Computed values

The (11-20) facet of CaHSBr (space group P63mc) (film 8.7 angstroms in thickness) was studied in r²SCAN+SOC (remark: doubtful: it includes the strain energy of another functional's geometry), where its surface energy σ equals 0.33 J m-2.
Within MACE-MPA-0 (machine-learned potential), the (10-10) facet of Ni3Co3W2 (space group R32) (film 3.9 angstroms in thickness) is found to have a surface energy σ of 2.49 J m-2.
Within rev-vdW-DF2, the (100) facet of Bi2Ti (space group Fddd) (film 7.2 angstroms in thickness) (remark: doubtful: it includes the strain energy of another functional's geometry) is found to have a surface energy σ of 0.81 J m-2.
The (100) facet of orthorhombic RuB2 (film 14.3 angstroms in thickness) was studied in PET-OMat-S (machine-learned potential), where its surface energy σ equals 2.38 J m-2.
The (100) facet of CuBaGe3 (space group I4mm) (film 4.5 angstroms in thickness) was studied in PBEsol+SOC (remark: doubtful: it includes the strain energy of another functional's geometry), where its surface energy σ equals 0.76 J m-2.
The (11-20) facet of Zn2CuAg (space group R-3m) (film 5.5 angstroms in thickness) was studied in SOGGA (remark: doubtful: it includes the strain energy of another functional's geometry), where its surface energy σ equals 1.33 J m-2.
The (11-20) facet of AuSr2N (space group R3m) (film 7.6 angstroms in thickness) was studied in optB88-vdW (remark: doubtful: it includes the strain energy of another functional's geometry), where its surface energy σ equals 0.97 J m-2.
Within HSE06, the (100) facet of Al2Ga2Mg (space group I4/mmm) (film 8.2 angstroms in thickness) (remark: doubtful: it includes the strain energy of another functional's geometry) is found to have a surface energy σ of 0.81 J m-2.
Within PBEsol, the (110) facet of Ag2RuSc3 (space group P4/mmm) (film 9.2 angstroms in thickness) is found to have a surface energy σ of 1.49 J m-2.
Within PBEsol, the (001) facet of Pb2RuSrO6 (space group P21/c) (film 8.3 angstroms in thickness) is found to have a surface energy σ of 0.63 J m-2.
Within HSE06, the (11-20) facet of ordered Cs0.5K0.5ZnAs (space group P-3m1) (film 6.3 angstroms in thickness) is found to have a surface energy σ of 0.40 J m-2.
The (100) facet of Pt7Rh3 (space group C2/m) (film 13.7 angstroms in thickness) was studied in SOGGA (remark: doubtful: it includes the strain energy of another functional's geometry), where its surface energy σ equals 2.63 J m-2.